DFT results

Formula, Space group, Case, Functional, Remark, Result
Hf6RuS, P-1, -, DFT-HSE06, -, DOS near EF (about ±0.4 eV) 0.427 states/eV per atom
wurtzite InAs, -, "Lu_In, 1 in 18", DFT-r2SCAN, -, cell length a 4.322 Å; cell length c 7.091 Å; average nearest-neighbor distance at the 4-coordinate dopant site 2.711 Å; per-atom volume change ΔV/V0 0.684 %
Rb2CuTaSe4, Fddd, "(010) surface, 10.4 Å film", DFT-PBEsol, -, computed lowest direct band-gap energy E_dir 1.404 eV
BiAlO3, -, "slab model of the (001) surface, about 10 Å thick (on the ordered crystal's own axes), with Y for the outermost Bi", DFT (LDA), -, computed lowest direct band-gap energy E_dir 3.101 eV
cubic BaZrO3, Pm-3m, "Zn_Zr, 1 in 8", mBEEF, "doubtful: the moment doesn't fit the electron count, so bands are partly filled on this k-mesh", total magnetic moment per cell 1.784 Bohr magnetons; largest atomic spin magnetic moment 0.196 Bohr magnetons
PbCd3Se3Te, Pmm2, "neutral v_Cd (next to 2 Se and 2 Te), 32-atom cell, from the pure elements", DFT-HSE06, -, formation energy 2.5 eV
MnIr3Al2, P-3m1, -, DFT-r2SCAN, -, cell length a 4.248 Å; cell length c 5.219 Å
Sc2Rh4ZnSn, R-3m, "(10-10) slab, 6.4 Å film", optPBE-vdW, doubtful: it includes the strain energy of another functional's geometry, surface energy γ 1.8 J/m²
Ti4WC4N, R-3m, "P_N, 1 in 4", DFT-PBEsol, -, substitution energy 3.4 eV
PtAgBi2O6, R3, "P_O (4-fold site), 1 in 18", DFT-PBEsol, -, cell length a 5.766 Å; cell length c 15.48 Å; average nearest-neighbor distance at the 4-coordinate dopant site 2.542 Å; per-atom volume change ΔV/V0 1.866 %
Ag3Cu, P4/nmm, -, r2SCAN+SOC, -, DOS near EF (about ±0.2 eV) 0.273 states/eV per atom
ZrTiSn, I4/mmm, "(1 0 0) slab, 5.9 Å film", DFT-HSE06, doubtful, magnetic moment 0.6 μ_B/atom
Rb2PdI2Br4, I4/mmm, "neutral v_Rb, 36-atom cell, from the pure elements", AM05, doubtful: it includes the strain energy of another functional's geometry, formation energy 4.0 eV
zinc-blende HgS, -, "Zn_Hg, 12.5% Zn", PBEsol+D3, -, computed energy separation between the highest filled and lowest empty states 0.000 eV
SrRuFeGe2, I-4m2, "Ga_Ge, 10% Ga", DFT-HSE06, -, DOS near EF (about ±0.4 eV) 0.276 states/eV per atom; spin polarization near EF 15.11 %; total magnetic moment per cell 13.16 Bohr magnetons; largest atomic spin magnetic moment 3.071 Bohr magnetons
Sr2Pt2GaAl, C2/c, "neutral v_Ga, 24-atom cell, from the pure elements", BEEF-vdW, doubtful: it includes the strain energy of another functional's geometry, formation energy 0.9 eV
CaPtGe, Imm2, "(1 0 0) slab, 4.3 Å film", r2SCAN+rVV10, doubtful, vacuum work function 3.2 eV
NbWMo2Si8, I4/mmm, "neutral v_Si (next to 4 Mo, 1 Nb and 5 Si), 24-atom cell, from the pure elements", mBEEF, -, formation energy 3.1 eV
Sc2Zr3N4, P-3m1, "(10-10) slab, 5.6 Å film", HISS, -, computed electronic band gap 0.0 eV
HgZn2SeTe2, P3m1, -, DFT-r2SCAN, -, computed energy separation between the highest filled and lowest empty states 0.053 eV
Cu2Au2InSb, Imm2, -, PET-MAD-S 1.6 (machine-learned potential), doubtful: the cell and its end members may not have kept one structure, formation energy referenced to the F-43m phases of Cu4InSb and Au4InSb -29.85 meV per atom
V2WB6, P6/mmm, -, DFT-r2SCAN, doubtful, DOS near EF (about ±0.2 eV) 0.370 states/eV per atom
FeIrO4, I4_1md, -, DFT-PBEsol, -, cell length a 6.189 Å; cell length c 5.998 Å
U2AsN2, P-3m1, "(11-20) slab, 5.7 Å film", DFT-PBEsol, -, mean distance to the closest neighbouring atom 2.293 Å; slab thickness between the outermost nuclei 3.879 Å; shortest interatomic contact 2.126 Å
Mg4IrZn, I4/m, "Rh_Ir, 1 in 10", DFT-PBEsol, -, substitution energy -0.2 eV
Rh6In3B2Sn2, P-62m, -, DFT-r2SCAN, -, DOS near EF (about ±0.4 eV) 0.330 states/eV per atom
Sc4Ag2ZnGa, R-3m, -, r2SCAN+SOC, -, DOS near EF (about ±0.2 eV) 0.682 states/eV per atom
CaPdAuGa2, P4/nmm, "(1 0 0) slab, 8.4 Å film", DFT-PBEsol, doubtful, DOS near EF (about ±0.2 eV) 0.645 states/eV per atom
WMo, P4/nmm, "(1 0 0) slab, 11.1 Å film", optB86b-vdW, doubtful: it includes the strain energy of another functional's geometry, surface energy γ 3.4 J/m²
Al2SbBi, I-42d, -, DFT-PBEsol, -, computed electronic band gap 0.6 eV
Hf4NiAl, P4/mcc, "(1 0 1) slab, 8.1 Å film", SOGGA, -, computed electronic band gap 0.0 eV
MgCd3S3Se, P3m1, "(11-20) slab, 10.4 Å film", DFT-r2SCAN, -, CBM depth below vacuum 3.9 eV